crystal & case & functional & remark & formation energy in the +6 charge state with the Fermi level at the valence band maximum [eV] \\
\hline
m-ZrO2 & tungsten at an interstitial site (W_{i}), with the pure elements as reservoirs & HSE & a lower state may be missing; an unsure finite-size correction; a hybrid suits this metal reservoir poorly; not checked against measurements & -10.30 \\